Computed values

We ran r²SCAN on ZnAl2SnN4 in Pm (remark: doubtful) and found that its low-frequency dielectric constant is 9.9. We ran HSE06 on CaZnSi in Imma (remark: without LO-TO splitting) and found that its maximum zone-center phonon frequency (no LO-TO splitting) is 254 1/cm.